- amorphous Ga-Zn oxide (Ga:Zn = 1:2), O atom (of a hydroxyl; neighbours Zn at 2.06 Å (which has 4 O), Zn at 2.21 Å (4 O), Zn at 2.30 Å (5 O); H at 0.973 Å; 0.97 Å from the defect) at interstitial H (charge +1; as a hydroxyl; nearest metals Zn at 2.5 Å, Zn at 2.5 Å, Zn at 2.7 Å, Zn at 2.9 Å and Zn at 3.2 Å): r2SCAN with a full core hole (remark: such values missed their lab check; a learned potential made the glass; includes a lasting rearrangement of the glass) shift in the O K-edge absorption threshold with respect to the same atom without the defect 1.59 eV, O K-edge XAS spectral centroid relative to that of the same atom in the absence of the defect 0.53 eV
- amorphous Ga-Zn-O with Ga:Zn = 2:1, O atom (neighbours Zn at 1.95 Å (which has 4 O), Ga at 2.02 Å (4 O), Zn at 2.05 Å (4 O), Zn at 2.12 Å (4 O); 3.97 Å from the defect) at an O vacancy (charge +2; the missing O was bonded to 3 Ga; nearest metals Ga at 2.5 Å, Ga at 3.3 Å, Zn at 3.3 Å, Zn at 3.4 Å and Ga at 3.5 Å): LAK with a full core hole on r2SCAN geometries (remark: such values missed their lab check; a learned potential made the glass; includes a lasting rearrangement of the glass) shift in the O K-edge absorption threshold with respect to the same atom without the defect -0.26 eV, O K-edge XAS spectral centroid relative to that of the same atom in the absence of the defect -0.30 eV
- amorphous In-Ga-Zn oxide (In:Ga:Zn = 1:3:6), O atom (neighbours Zn at 1.94 Å (which has 3 O), Ga at 1.94 Å (4 O), Ga at 1.97 Å (4 O), Zn at 2.37 Å (4 O); 2.0 Å from the defect) at an O vacancy (charge +2; the missing O was bonded to 2 Ga and 1 Zn; nearest metals Ga at 1.6 Å, Ga at 2.0 Å, Zn at 2.4 Å, Ga at 3.3 Å and Zn at 3.3 Å): r2SCAN with a full core hole (remark: such values missed their lab check; a learned potential made the glass; includes a lasting rearrangement of the glass) shift in the O K-edge absorption threshold with respect to the same atom without the defect 0.13 eV, O K-edge XAS spectral centroid relative to that of the same atom in the absence of the defect -0.78 eV
- amorphous mixed oxide of indium, gallium and zinc in the atomic proportions 4:2:3, O atom (neighbours Ga at 2.04 Å (which has 5 O), Zn at 2.06 Å (4 O), In at 2.11 Å (4 O), In at 2.26 Å (6 O); 2.77 Å from the defect) at an O vacancy (charge +2; the missing O was bonded to 1 In, 1 Ga and 1 Zn; nearest metals In at 2.3 Å, Zn at 2.7 Å, Zn at 2.7 Å, Ga at 3.2 Å and Ga at 3.4 Å): r2SCAN with a full core hole (remark: such values missed their lab check; a learned potential made the glass; includes a lasting rearrangement of the glass) shift in the O K-edge absorption threshold with respect to the same atom without the defect -1.20 eV, O K-edge XAS spectral centroid relative to that of the same atom in the absence of the defect -0.21 eV
- amorphous mixed oxide of indium, gallium and zinc in the atomic proportions 2:1:1, O atom (of a hydroxyl; neighbours Ga at 1.98 Å (which has 5 O), In at 2.32 Å (5 O), In at 2.34 Å (5 O); H at 0.986 Å; 0.99 Å from the defect) at interstitial H (charge +1; as a hydroxyl; nearest metals Ga at 2.4 Å, In at 2.7 Å, In at 2.8 Å, Ga at 2.9 Å and Zn at 3.0 Å): r2SCAN with half a core hole (remark: such values missed their lab check; a learned potential made the glass) shift in the O K-edge absorption threshold with respect to the same atom without the defect 1.71 eV, O K-edge XAS spectral centroid relative to that of the same atom in the absence of the defect 1.21 eV
- amorphous mixed oxide of indium, gallium and zinc in the atomic proportions 1:2:1, O atom (of a hydroxyl; neighbours Ga at 1.93 Å (which has 5 O), Ga at 1.94 Å (4 O); H at 0.970 Å; 0.97 Å from the defect) at interstitial H (charge +1; as a hydroxyl; nearest metals Ga at 2.5 Å, Ga at 2.5 Å, Zn at 2.9 Å, In at 3.0 Å and In at 3.9 Å): r2SCAN with a full core hole (remark: such values missed their lab check; a learned potential made the glass) shift in the O K-edge absorption threshold with respect to the same atom without the defect 1.83 eV, O K-edge XAS spectral centroid relative to that of the same atom in the absence of the defect 0.84 eV
- amorphous In-Zn-O with In:Zn = 1:5, O atom (of those within 4 Å) whose 1s level changes most at an O vacancy (charge +2): LAK with a full core hole on r2SCAN geometries (remark: such values missed their lab check; a learned potential made the glass; some sites aren't minima in HSE06; some sites include a lasting rearrangement of the glass) average defect-induced shift in the oxygen K-edge absorption onset over the 3 sites with 2 In and 2 Zn bonded neighbours, each referenced to the same atom without the defect -0.09 eV, average defect-induced shift in the oxygen K-edge absorption onset over the 11 sites with 1 In and 3 Zn bonded neighbours, each referenced to the same atom without the defect -0.40 eV, site-matched ΔE0 of the O K edge onset relative to the pristine host, averaged over 9 sites bonded to 4 Zn 0.11 eV, mean O K-edge XAS centroid shift over 25 sites, relative to the same atom in the defect-free structure -0.13 eV, shift of the intensity-weighted mean energy of the oxygen K-edge absorption from the same atom's defect-free value, minimum over 25 sites -0.80 eV, O K-edge absorption centroid shift relative to the same atom without the defect, maximum over 25 sites 0.35 eV
- amorphous Ga-Zn oxide (Ga:Zn = 1:1), O atom (of those within 4 Å) whose 1s level changes most at an O vacancy (charge 0): LAK with a full core hole on r2SCAN geometries (remark: such values missed their lab check; a learned potential made the glass; some sites include a lasting rearrangement of the glass) site-averaged O K-edge onset shift ΔE_onset (32 sites, relative to the same atom in the defect-free cell) -0.30 eV, O K-edge absorption onset shift relative to the same atom without the defect, minimum over 32 sites -0.78 eV, highest value over 32 sites of the oxygen K-edge X-ray absorption onset shift, referenced to the same atom without the defect 0.86 eV, 1σ spread in the O K-edge onset shift across 32 sites 0.35 eV, average defect-induced shift in the oxygen K-edge absorption onset over the 10 sites with 2 Ga and 1 Zn bonded neighbours, each referenced to the same atom without the defect -0.47 eV, average defect-induced shift in the oxygen K-edge absorption onset over the 6 sites with 2 Ga and 2 Zn bonded neighbours, each referenced to the same atom without the defect -0.16 eV
- amorphous InGaZnO4 of low density (4.75 g/cm³), O atom (of those within 4 Å) whose 1s level changes most at an O vacancy (charge +2): r2SCAN with a full core hole (remark: such values missed their lab check; a learned potential made the glass; some sites aren't minima in HSE06; some sites include a lasting rearrangement of the glass) site-averaged O K-edge onset shift ΔE_onset (36 sites, relative to the same atom in the defect-free cell) -0.13 eV, O K-edge absorption onset shift relative to the same atom without the defect, minimum over 36 sites -1.16 eV, highest value over 36 sites of the oxygen K-edge X-ray absorption onset shift, referenced to the same atom without the defect 0.81 eV, 1σ spread in the O K-edge onset shift across 36 sites 0.51 eV, average defect-induced shift in the oxygen K-edge absorption onset over the 3 sites with 2 Ga and 1 Zn bonded neighbours, each referenced to the same atom without the defect 0.41 eV, average defect-induced shift in the oxygen K-edge absorption onset over the 5 sites with 2 In and 1 Ga bonded neighbours, each referenced to the same atom without the defect -0.44 eV
- amorphous Ga-Zn oxide (Ga:Zn = 1:5), O atom (neighbours Zn at 1.93 Å (which has 4 O), Zn at 1.98 Å (4 O), Zn at 1.99 Å (3 O), Zn at 2.23 Å (4 O); 3.94 Å from the defect) at an O vacancy (charge +2; the missing O was bonded to 4 Zn; nearest metals Zn at 2.0 Å, Zn at 2.2 Å, Zn at 2.6 Å, Zn at 2.9 Å and Zn at 3.3 Å): LAK with a full core hole on r2SCAN geometries (remark: such values missed their lab check; a learned potential made the glass) shift in the O K-edge absorption threshold with respect to the same atom without the defect 0.22 eV, O K-edge XAS spectral centroid relative to that of the same atom in the absence of the defect 0.47 eV
- amorphous In-Ga oxide (In:Ga = 1:5), O atom (neighbours Ga at 1.83 Å (which has 4 O), Ga at 1.89 Å (4 O), Ga at 2.14 Å (5 O); 1.45 Å from the defect) at an O vacancy (charge +2; the missing O was bonded to 1 In and 2 Ga; nearest metals Ga at 1.7 Å, Ga at 2.3 Å, In at 2.5 Å, Ga at 3.0 Å and Ga at 3.2 Å): r2SCAN with a full core hole (remark: such values missed their lab check; a learned potential made the glass) shift in the O K-edge absorption threshold with respect to the same atom without the defect -0.50 eV, O K-edge XAS spectral centroid relative to that of the same atom in the absence of the defect -0.38 eV
- In2O3 in the amorphous phase, O atom (neighbours In at 2.11 Å (which has 5 O), In at 2.14 Å (5 O), In at 2.33 Å (6 O), In at 2.39 Å (6 O); 2.53 Å from the defect) at an O vacancy (charge +2; the missing O was bonded to 3 In; nearest metals In at 2.3 Å, In at 2.3 Å, In at 2.6 Å, In at 3.0 Å and In at 3.5 Å): r2SCAN with half a core hole (remark: such values missed their lab check; a learned potential made the glass; includes a lasting rearrangement of the glass) shift in the O K-edge absorption threshold with respect to the same atom without the defect -0.58 eV, O K-edge XAS spectral centroid relative to that of the same atom in the absence of the defect 0.05 eV
- amorphous In-Zn oxide (In:Zn = 1:2), O atom (of a hydroxyl; neighbours Zn at 2.05 Å (which has 4 O), Zn at 2.23 Å (4 O), In at 2.29 Å (6 O), Zn at 2.44 Å (5 O); H at 0.972 Å; 0.97 Å from the defect) at interstitial H (charge +1; as a hydroxyl; nearest metals Zn at 2.4 Å, Zn at 2.6 Å, Zn at 2.6 Å, In at 2.7 Å and Zn at 2.8 Å): r2SCAN with half a core hole (remark: such values missed their lab check; a learned potential made the glass) shift in the O K-edge absorption threshold with respect to the same atom without the defect 2.41 eV, O K-edge XAS spectral centroid relative to that of the same atom in the absence of the defect 1.28 eV
- amorphous mixed oxide of indium, gallium and zinc in the atomic proportions 3:1:2, O atom (neighbours Zn at 1.97 Å (which has 4 O), In at 2.10 Å (6 O), In at 2.19 Å (4 O), In at 2.42 Å (7 O); 3.58 Å from the defect) at an O vacancy (charge 0; the missing O was bonded to 3 In and 1 Ga; nearest metals In at 1.9 Å, In at 2.1 Å, In at 2.3 Å, Ga at 2.9 Å and Zn at 3.3 Å): r2SCAN with half a core hole (remark: such values missed their lab check; a learned potential made the glass) shift in the O K-edge absorption threshold with respect to the same atom without the defect 0.16 eV, O K-edge XAS spectral centroid relative to that of the same atom in the absence of the defect 0.17 eV
- amorphous mixed oxide of indium, gallium and zinc in the atomic proportions 1:1:4, O atom (of a hydroxyl; neighbours Ga at 1.87 Å (which has 4 O), Ga at 1.94 Å (5 O); H at 0.990 Å; 0.99 Å from the defect) at interstitial H (charge +1; as a hydroxyl; nearest metals Zn at 2.3 Å, Ga at 2.4 Å, Zn at 2.5 Å, Ga at 2.6 Å and Zn at 3.1 Å): r2SCAN with a full core hole (remark: such values missed their lab check; a learned potential made the glass; includes a lasting rearrangement of the glass) shift in the O K-edge absorption threshold with respect to the same atom without the defect 1.67 eV, O K-edge XAS spectral centroid relative to that of the same atom in the absence of the defect 0.87 eV
- amorphous mixed oxide of indium, gallium and zinc in the atomic proportions 1:4:1, O atom (neighbours Ga at 1.83 Å (which has 4 O), Ga at 1.85 Å (4 O), In at 2.24 Å (5 O); 2.34 Å from the defect) at an O vacancy (charge +2; the missing O was bonded to 2 Ga and 1 Zn; nearest metals Ga at 2.1 Å, Ga at 2.4 Å, Ga at 2.8 Å, Ga at 3.0 Å and Zn at 3.2 Å): r2SCAN with a full core hole (remark: such values missed their lab check; a learned potential made the glass) shift in the O K-edge absorption threshold with respect to the same atom without the defect 0.34 eV, O K-edge XAS spectral centroid relative to that of the same atom in the absence of the defect -0.29 eV